Calculated properties

reaction Ir(C2H4)2(acac)* → Ir(C2H4)2* + acac* on Ir(211) precovered with 6.6 CH3 per nm², 1.82 nm² cell, acac: acetylacetonate; r2SCAN+rVV10//rev-vdW-DF2 (remark: the same calculation in rev-vdW-DF2 missed its lab check on clean surfaces' barriers; the barrier may be far too high, as the path may not begin at the reactant's lowest pose; DFT didn't follow the whole path; it binds differently on the clean surface); ETS(covered) − ETS(clean), both relative to the gas phase 3.31 eV
an extra In atom in amorphous LaAlO3, charge +1, Fermi level at mid-gap, mean over cells' lowest sites; r2SCAN+rVV10 on r2SCAN geometries (remark: not checked against measurements; a learned potential made the glass); solution energy with respect to elemental bulk In 0.78 eV; E_sol (ref. free In atom) -1.86 eV
the reactant complex of the gas-phase protolysis Mo((CH3)3CN)2(N(CH3)2)2 + H2O2 → Mo((CH3)3CN)2(N(CH3)2)(OOH) + HN(CH3)2, singlet; ωB97X-D3(BJ); d(H–N) for the bond formed by the reaction 1.85 angstrom; Mayer bond index of the H-N bond that the reaction creates 0.05
fluorinated monoclinic HfO2(001), with 7.6 bridging F per nm², Si atom (bonded to N and 3 C; one of 2 alike) of intact adsorbed SiMe3(NHSiMe3), coverage 0.95 per nm²; r2SCAN ΔSCF on r2SCAN+rVV10 geometries (remark: its lab check passed, but had no case like this; one of several forms of this termination; the surface is metastable, as it has a lower form); BE(Si 2p3/2) relative to E_vac of the surface prior to adsorption (single-line experimental calibration) 105.99 eV
ZnInGaO4 (R3m), Li on Zn's site, ordered model, charge -1; PBEsol; minimum principal value of the onsite force-constant tensor Φii of the lithium atom 3.8 eV/Å²; intermediate principal on-site spring constant k_mid of lithium 3.9 eV/Å²; largest eigenvalue of the on-site force-constant matrix of Li 3.9 eV/Å²
reaction Pt(CH3)2(cod)* + O* → Pt(CH2)(CH3)(cod)* + OH* on Pt(111), cod: 1,5-cyclooctadiene; harmonic transition-state theory on rev-vdW-DF2 (remark: this method missed its lab check on barriers; an adsorbate's ring lies on the surface, and has nearly left its metal; a lower path, on which other bonds change too, may exist; a much lower path may exist); log10 of the reverse reaction rate per site in s⁻¹ at unit coverages and 300 °C -0.5
aqueous cleavage of the Ge-Ge bond of GeH3-GeH3 (a cluster model of germanium) by NH2O⁻, 3 further explicit waters, etchant at 1 mol/L, direct path with no adduct; ωB97M-V/SMD//B3LYP-D4 (remark: this method missed its lab check; ωB97M-V's barriers for Ge and SiGe are far above those from measured etch rates); activation free energy at 25 °C (largest rise from the reactants or any earlier minimum) 114.1 kJ mol⁻¹; log10 of the pseudo-first-order Eyring rate constant per bond in s⁻¹ at 25 °C and 1 mol/L etchant -7.2; log10 of the bimolecular Eyring rate constant per bond (L mol⁻¹ s⁻¹, 25 °C, dilute limit) -7.2
chlorine-covered α-cristobalite SiO2(101) at 4.9 Cl atoms/nm², etch step (*O)2SiCl2 + Cl2(g) → (*O)SiCl3 + *OCl (Cl2 breaking the Si-O back bond; once the site has reacted with 1 HCl), 1.63 nm² cell; r2SCAN+rVV10; slab HOMO energy vs. vacuum before the reaction step -8.29 eV; vacuum-aligned LUMO level of the starting slab -1.85 eV; change in outward dipole moment per cell from the initial surface to the adsorbed products 0.18 e Å
interstitial H in amorphous In2O3 (in cells of 150 atoms), 150-atom sample no. 6; HISS + transition-state theory with r2SCAN prefactors (remark: a learned potential made the glass; the activation energy is too high, to judge by measurements on In-Ga-Zn oxides); log₁₀(D / cm² s⁻¹) in charge state +1 at 100 °C -21.5; log₁₀(D / cm² s⁻¹) in charge state +1 at 200 °C -17.2; log₁₀(D / cm² s⁻¹) in charge state +1 at 300 °C -14.3; log₁₀(D / cm² s⁻¹) in charge state +1 at 400 °C -12.3
α-Al2O3 (R-3c), N on O's site next to Y on Al's site, charge +1, atom: Y with 9 O at 2.08 to 3.07 Å and 1 N at 2.19 Å, part of the defect; PBEsol ΔSCF on r2SCAN geometries (remark: such values missed their lab check, which had only other elements); Y 3d XPS chemical shift vs. Y on the Al site (q = 0) 0.80 eV
clean wz-ZnO(10-10) surface, ordered monolayer of the thiol C11H25NS (R-SH → RS* + H*, R = 11-aminoundecyl, H* on a surface anion), 2.98 molecules per nm², 1 per cell; rev-vdW-DF2; n(gauche) for the tail bonds 0 per cell; number of adsorbate–surface bonds averaged over the molecules 2 per molecule; mean d(S_mol–Zn_surf) 2.42 angstrom
pristine (0001) facet of hexagonal-phase La2O3, surface O atom (bonded to O and 3 La; 1.4 Å below the adsorbate-free surface's top heavy atom) beside reacted F2 (split into 2 × F (on La)), coverage 0.83 per nm²; HSE06 ΔSCF on r2SCAN+rVV10 geometries (remark: its lab check passed, but had no case like this; other products may be lower; a little less sure, as it converged slowly); BE(O 1s) relative to E_vac of the surface prior to adsorption (single-line experimental calibration) 536.27 eV
TiSi2 (Fddd), interstitial Cd; RPBE on r2SCAN geometries (remark: not checked against measurements; it pushes an atom of Si off its site); Cd defect formation energy (reference: elemental bulk Cd) 4.34 eV
amorphous In-Ga oxide (In:Ga = 2:1), O atom (bonded to 2 In and 1 Ga; 3.49 Å from the defect) at an O vacancy holding one H (charge -1; as H on metal; the missing O was bonded to 2 In and 1 Ga; nearest metals Ga at 1.9 Å, In at 2.2 Å, In at 2.3 Å, In at 3.0 Å and In at 3.6 Å); r²SCAN (remark: not checked against measurements; a learned potential made the glass; it may ionize in a larger cell; metals trap two of the electrons, and in HSE06 such forms are almost never as stable as charge +1; includes a lasting rearrangement of the glass; without the cell's charged background, about 0.2 eV higher per unit of positive charge; with the core hole its sign may differ); O 1s binding energy shift in the initial-state approximation, relative to the O mean in the pristine film -0.03 eV; initial-state chemical shift of the O 1s XPS binding energy from the same atom's defect-free value 0.07 eV
galena (lead(II) sulfide) (Fm-3m), chlorine at the sulfur position (Cl_S); r2SCAN+rVV10 with HSE06 band edges + a hydrogenic model with r2SCAN's band mass (remark: spin-orbit coupling matters here, and is left out; this method missed its lab check); charge-state transition level (0/+1) referenced to the VBM 0.80 eV; donor ionization energy (0/+1) 0.00 eV
β-gallium(III) oxide, arsenic at the gallium position (As_Ga), charge +1, spin 1/2, on the Ga site with 4 O at a mean 1.84 Å, about Cs symmetry, nucleus: O with 1 As at 1.77 Å and 2 Ga at 1.90 to 2.11 Å, 1.77 Å from the atom with the most spin, mean of 2 alike; HSE06 (remark: this charge is never the stable one); atomic p spin population ρp (PAW sphere) 0.042 electrons
2H-aluminum nitride, calcium–calcium defect pair (Ca_Al–Ca_Al), charge -1, spin 1/2, about Cs symmetry, nucleus: Ca with 5 N at 2.17 to 2.81 Å, part of the defect, 2.27 Å from the atom with the most spin; r2SCAN on HSE06 geometries (remark: the isotropic part lacks core polarization); ⁴³Ca Fermi contact coupling 1.60 MHz; anisotropic ⁴³Ca hyperfine constant b (A∥ = a + 2b) -2.14 MHz
initially bare 4H-SiC(11-20), after adsorbing 7.5 F per nm², removal of one surface atom as CF4(g), 1.07 nm² cell; RPBE//r2SCAN+rVV10 (remark: not checked against measurements; an upper bound); ΔE_removal at the most favorable site found, with any ligands drawn from the surface 7.37 eV
non-crystalline In–Ga–Zn oxide with [In]:[Ga]:[Zn] = 10:1:1, O atom (bonded to 3 In at 2.06 to 2.12 Å) (the lower in coupling of 2 such), defect-free, quenched sample 6; LAK on r2SCAN geometries (remark: such values missed their lab check; a learned potential made the glass); C_Q (e²qQ/h) of ¹⁷O 3.94 MHz
Mg_6 cluster on the clean InP(110) surface, unreacted with the surface; r2SCAN+rVV10 (remark: this method missed its lab check; a larger cell may hold a lower, longer shape; the flat form isn't level); total energy difference, heaped or upright configuration minus flat-lying configuration 0.45 eV
interstitial hydrogen in amorphous indium titanium oxide (In:Ti = 5:1), 155-atom sample no. 3; HISS + transition-state theory with r2SCAN prefactors (remark: a learned potential made the glass; the activation energy is too high, to judge by measurements on In-Ga-Zn oxides); Arrhenius activation energy of the defect diffusivity (q = +1, 100–400 °C) 1.36 eV; log10 of the pre-exponential factor of the diffusion coefficient in cm²/s, q = +1, from 100 to 400 °C -1.8
single magnesium adatom at the B-type step edge, with its triangular microfacet, on ruthenium (0001); r2SCAN+rVV10 (remark: this method missed its lab check on barriers; the slab's magnetism may be an artefact); Ea for hopping on the upper terrace 0.070 eV; energy barrier for hops parallel to the step, at its lower edge 0.258 eV; interlayer hopping barrier Ea, upper step edge → lower terrace 0.655 eV; Ehrlich–Schwoebel barrier for hopping (step-descent saddle energy minus terrace saddle energy) 0.744 eV
Ge(100)(2×1) with 0.5 ML OH and 0.5 ML H paired on each dimer, with OH confined to one side of the row, surface O atom (bonded to C of the adsorbate; accepting an H bond from O; 0.6 Å above the adsorbate-free surface's top heavy atom) beside reacted CO (turned into CHO2 (with OH from the slab, on Ge)), coverage 0.78 per nm²; PBEsol ΔSCF on r2SCAN+rVV10 geometries (remark: other products may be lower; less sure, as electrons probably drifted into a level that the hole pulls down); BE(O 1s) relative to E_vac of the surface prior to adsorption (single-line experimental calibration) 536.64 eV
In-site-doped InSb (F-43m) with 2.3×10²⁰ Cd atoms per cm³ (1.56% of that sublattice), periodic array of neutral dopants, at the undoped r2SCAN+rVV10 lattice, no spin-orbit coupling; LAK on r2SCAN geometries (remark: not checked against measurements); rms hole–impurity matrix element times supercell volume at momentum transfer 0.42 Å⁻¹, 0.18 eV from the band edge 58 eV Å³
*CH3CCHC(CH3)O → *CH3CCHCCH3 + *O on NiAl(100) (Al-terminated); optB88-vdW//rev-vdW-DF2 (remark: the same calculation in rev-vdW-DF2 missed its lab check; a lower path, on which other bonds change too, may exist); ETS − EIS, with the adsorbed reactant as initial state 0.33 eV
Si3H8* dissociation to SiH3SiHSiH3* + H* over Si-precovered, Si-terminated NbSi2(10-12) (13.7 adatoms/nm²), 1.53 nm² cell; optB88-vdW//rev-vdW-DF2 (remark: not checked against measurements; the layer has a lower arrangement that the search missed); reaction energy at infinite separation of the adsorbed species -1.02 eV
amorphous In-Ga-Zn oxide (In:Ga:Zn = 5:1:3), In atom (with a share of the trapped electrons; neighbours O at 2.14, 2.17, 2.23 and 2.30 Å; nearest metal In at 2.92 Å; 1.81 Å from the defect) at an O vacancy holding one H (charge -1; as H on metal; the missing O was bonded to 4 In; nearest metals In at 1.8 Å, In at 1.9 Å, In at 2.1 Å, In at 2.8 Å and Ga at 3.7 Å); LAK on r2SCAN geometries (remark: such values missed their lab check, which had only other elements; a learned potential made the glass; it may ionize in a larger cell; metals trap two of the electrons, and in HSE06 such forms are almost never as stable as charge +1); ¹¹⁵In C_Q 212 MHz; EFG tensor asymmetry 0.52
bare Si(100) p(2×2) surface with tilted dimers, C atom (bonded to 2 H, N and C; one of 6 alike) of intact adsorbed Ta(NtBu)(NEt2)3, coverage 0.42 per nm²; r2SCAN on r2SCAN+rVV10 geometries (remark: at best metastable, as a reacted form is lower); C Bader charge (ground state) 0.29 e; q_Bader(C) with the core hole (hole charge included) -0.81 e; adsorbate's uptake of Bader electrons in response to core ionisation (overstates the charge transfer) 0.22; CLS_max − CLS_min for C 1s over like atoms (initial state) 0.29 eV
gaseous Si(NCO)4, name: tetrakis(isocyanato)silane; binary-encounter-Bethe (BEB) theory on G0W0 levels//ωB97X-D3(BJ) (remark: this method missed its lab check); total electron ionization (EI) cross-section maximum 19.8 Å²
Cu(Me-amd) adsorbed on Al/Cu-terminated θ-CuAl2(101), Me-amd: N,N'-dimethylacetamidinate; detailed balance with unit sticking on r2SCAN+rVV10//rev-vdW-DF2 (remark: the same calculation in rev-vdW-DF2 missed its lab check on binding energies); log10 of the desorption rate constant in s⁻¹ at 200 °C -37.6; log10 of the desorption rate constant in s⁻¹ at 300 °C -27.7; log10 of the desorption rate constant in s⁻¹ at 400 °C -20.8
one H atom on free-standing graphene with a Stone-Wales defect, where it lands; rev-vdW-DF2 on r2SCAN+rVV10 geometries (remark: the spin state depends on the k-mesh); net magnetic moment 0.00 Bohr magnetons
wurtzite GaN alloyed with Ca and Ge at 4.17% and 4.17% of the cation sites, respectively, stress-free, one quasi-random Ga44Ca2Ge2N48 cell; r2SCAN+rVV10 (remark: this method missed its lab check); ε∞,⊥ 5.44; electronic contribution-only relative permittivity ε∞,33, 3 ∥ c 5.58